Computed values

Ga9In2GeAs12 (space group Cm), two dopants in close proximity / r2SCAN+D3(BJ) (remark: doubtful: it includes the strain energy of another functional's geometry) / pair interaction energy (negative = attractive) -0.050 eV
RhCo (space group P63/mmc), (10-10) surface, 6.8 Å film / vdW-DF2 (remark: doubtful: it includes the strain energy of another functional's geometry) / surface energy σ 1.6 J/m^2
CuCo6 (space group R-3m), (11-20) surface plane, 3.7 Å slab / DFT (PBEsol) / magnetic moment per atom 1.5 μB/atom
TiSi (space group Cmmm), neutral Ti vacancy, 32-atom cell, Si-rich / DFT (PBEsol) / defect formation enthalpy ΔH_f 0.3 eV
ZrHf2CN2 (space group Pm) / PET-OMat-S (machine-learned potential) / cell volume per atom 12 Å³ per atom
NbTa2CN2 (space group Amm2) / DFT (PBE) / cell volume per atom 12 Å³ per atom
ZnHgSSe (space group R3m), (11-20) surface plane, 8.1 Å slab / DFT (PBE) (remark: doubtful: it includes the strain energy of another functional's geometry) / surface energy σ 0.2 J/m^2
Li2TaNbO6 (space group C2) / DFT-LDA / average electron effective mass 1.31 m₀
ordered Zr0.25Ti0.75Si (space group Pm) / DFT (PBEsol) / unit-cell parameter a 5.055 angstrom / cell parameter along the b axis 3.660 angstrom / c-axis lattice parameter 6.595 angstrom
InAs (indium arsenide), (110)-oriented slab, thickness of about 9 Å, with substitution of the outermost As by P / PBE+D3(BJ) / EA 4.2 eV
FeNb4Se8 (space group C2/m), 2D sheet, layer count 2 / DFT-LDA (remark: doubtful) / work function Φ 5.7 eV
Ta2O5 (space group Pmmn), (010) surface, 13.0 Å film / DFT (PBE) / EA 4.6 eV; vs experiment: Ta2O5 (phase not stated): electron affinity = 3.3 eV
ZnZrP (space group P31m), sulfur substitutional on phosphorus (next to 3 Zn and 6 Zr), sublattice concentration 1/9 / DFT-LDA (remark: doubtful: it includes the strain energy of another functional's geometry) / energy of substitution 0.4 eV
GeSb2Se2Te2 (space group R3m), neutral tellurium-site vacancy (next to 6 Sb), periodic cell with 28 atoms / rev-vdW-DF2 / mean outward relaxation of the nearest neighbours around the defect -0.153 angstrom / greatest distance moved by any host atom 0.301 angstrom
ZrTiN2 (space group Cmmm), neutral Ti vacancy (site 2 of 2), 32-atom cell, from the pure elements / r2SCAN meta-GGA (remark: doubtful) / defect formation enthalpy ΔH_f 3.0 eV
NiIrSi (space group P-62m) / DFT-LDA (remark: doubtful: it includes the strain energy of another functional's geometry) / formation energy per atom -0.5 eV per atom
Zn3TeO2 (space group Cmc2_1) / PBE+D2 (remark: doubtful: it includes the strain energy of another functional's geometry) / formation energy per atom -1.0 eV per atom
SiGe5N8 (space group Pm), neutral N vacancy (site 3 of 8), 28-atom cell / HSEsol / theoretical width of the largest electronic gap close to E_F 1.224 eV / theoretical highest occupied to lowest unoccupied eigenvalue gap 0.000 eV
Mn2BiSbSe4I2 (space group Cm) / SCAN / average electron effective mass 0.38 m₀
ScAlO3 (scandium aluminate) (space group R3c) / DFT (PBE) / hole effective mass (harmonic mean over directions) 1.109 m₀ / G_VRH 98.44 GPa / Hill-averaged Young's modulus 249.5 GPa / elastic tensor component C11 363.2 GPa / elastic tensor component C12 163.7 GPa; vs experiment: ScAlO3 (perovskite, Pnma): shear modulus = 140 GPa (isotropic aggregate value)
Na4SeSO8 (space group F222), nitrogen substitutional on oxygen (4-fold site), sublattice concentration 1/16 / r2SCAN meta-GGA / unit-cell parameter a 6.021 angstrom / cell parameter along the b axis 9.966 angstrom / c-axis lattice parameter 12.44 angstrom / average distance from the dopant site to its nearest neighbor 1.730 angstrom / ΔV/V (per-atom volumes) 1.287 %
MoTiS4 (space group P-6m2), neutral molybdenum antisite on the titanium site, periodic cell with 24 atoms / rev-vdW-DF2 / density of states within about 0.4 eV of the Fermi energy 0.338 states/eV per atom
TaCu3Se2S2 (space group Cmm2) / PET-OMat-S+D3(BJ) (machine-learned potential) / formation energy per atom -0.5 eV per atom
Rh3Te2 (space group Cmcm), (100) surface plane, 5.5 Å slab / DFT (PBE) / density of states within about 0.2 eV of the Fermi energy 1.047 states/eV per atom
Al3CuPt (space group P3m1), palladium substitutional on platinum, (0001)-oriented, in-plane biaxial strain of +2%, 1 of 9 sites doped / DFT (PBEsol) (remark: doubtful: it includes the strain energy of another functional's geometry) / energy of substitution 0.5 eV
CoFeTi2 (space group P4/mmm), manganese substitutional on cobalt, 25% Mn doping / r2SCAN meta-GGA / density of states within about 0.4 eV of the Fermi energy 0.471 states/eV per atom / spin polarisation of the electronic states near the Fermi level 35.50 % / total spin magnetic moment of the cell 2.262 Bohr magnetons / max. atomic spin moment m_s 1.258 Bohr magnetons
KO3Br (space group R3m), (11-20) surface plane, 18.1 Å slab / r2SCAN meta-GGA / theoretical smallest valence-to-conduction band gap at the same k-point 4.508 eV
WSeTe, neutral selenium-site vacancy in a sheet, periodic cell with 36 atoms / r2SCAN meta-GGA (remark: doubtful) / EA 4.3 eV
ZnMgBa4As4 (space group I222), cesium substitutional on barium, 12.5% Cs doping / revPBE / theoretical width of the largest electronic gap close to E_F 0.959 eV / theoretical highest occupied to lowest unoccupied eigenvalue gap 0.000 eV
alpha-germanium, (001) surface plane, H-capped slab of thickness 8.6 Å / RPBE / EA 3.7 eV
Sc2YN3 (space group C2/m), oxygen substitutional on nitrogen (site 1 of 2), sublattice concentration 1/15 / DFT (PBE) / unit-cell parameter a 5.709 angstrom / cell parameter along the b axis 9.839 angstrom / c-axis lattice parameter 3.272 angstrom / mean dopant–neighbour distance over the 6 closest atoms 2.366 angstrom / ΔV/V (per-atom volumes) -0.410 %
PbSi3C4 (space group Pmm2), neutral interstitial copper, 32-atom cell, chemical potentials of the pure elements / DFT (PBE) (remark: doubtful: it includes the strain energy of another functional's geometry) / defect formation enthalpy ΔH_f 4.7 eV